Simulation summary

At the r2SCAN level, PbHfS<sub>3</sub> (space group Pnma) shows a mean electron effective mass of 0.75 m_e.
At the r2SCAN level, Nb2Ni3B2 (space group Cmmm) shows a plasma frequency of 3.28 eV, a rms Fermi velocity of 2.91 ×10⁵ m/s, a resistivity times mean free path of 14.7 ×10⁻¹⁶ Ω m², a lowest plasma frequency of 2.13 eV, a highest plasma frequency of 3.90 eV and a resistivity times mean free path along best axis of 11.3 ×10⁻¹⁶ Ω m².
According to r²SCAN+rVV10, lithium tetrachloroaurate (LiAuCl<sub>4</sub>) (space group C2/c) has a nearest neighbours (Au–Cl) of 2.31 Å and a nearest neighbours (Li–Cl) of 2.51 Å.
At the r2SCAN level, Ti<sub>4</sub>Ga<sub>2</sub>AlGe<sub>5</sub> (space group I-4m2) shows an interband ε2 (3 eV) of 19 and an interband ε2 (5 eV) of 16.
At the r²SCAN+rVV10 shifted to the HSE06 gap level, C<sub>12</sub>H<sub>8</sub>AgF<sub>3</sub>N<sub>2</sub>O<sub>4</sub>S (space group P-1) shows an onset of direct absorption at 1 per μm of 3.28 eV, a computed onset above band gap of 0.04 eV, an onset of direct absorption at 10 per μm of 4.45 eV, a direct absorption at 589 nm of 0.00 per μm and an efficiency of an ideal solar cell 0.5 μm thick by direct absorption of 1.3 %.
According to r2SCAN, YIr<sub>4</sub>Ge<sub>6</sub> (space group I-42m) has a mean interband ε2 from 800 to 2500 nm of 11.
According to r2SCAN, NbSn (space group Cmcm) has a mean Bader charge (Nb) of 0.56 e and a mean Bader charge (Sn) of -0.56 e.
At the r2SCAN level, RaAgF<sub>6</sub> (space group R-3m) shows a resistivity times mean free path along worst axis of 54.4 ×10⁻¹⁶ Ω m² and a spin polarisation of current of 100 %.
At the r²SCAN+U level, KCeCu<sub>2</sub>Cl<sub>8</sub> (space group P-1) shows a volume of 28.8 Å³/atom.
At the r²SCAN+U level, Cs<sub>2</sub>Np<sub>3</sub>O<sub>8</sub>(SeO<sub>3</sub>)<sub>2</sub> (space group P-1) shows a sizes of spin moments (with spin-orbit coupling, Np) of 0.74 μB and a net spin moment (with spin-orbit coupling) of 0.93 μB per formula unit.
According to r2SCAN, TaNi<sub>2</sub>Zn (space group Fm-3m) has a unscreened plasma energy of free electrons of 4.34 eV, a lowest plasmon of 16.02 eV, a sunlight absorbed by an opaque piece of 46 %, a daylight through a 10 nm film of 20 % and a mean interband ε2 from 800 to 2500 nm of 31.
At the r2SCAN level, Sr<sub>2</sub>NiGa<sub>3</sub> (space group Pmm2) shows an interband ε2 (0.5 eV) of 55, an interband ε2 (0.75 eV) of 34, an interband ε2 (1 eV) of 33, an interband ε2 (1.25 eV) of 15, an interband ε2 (1.5 eV) of 12 and an interband ε2 (2 eV) of 11.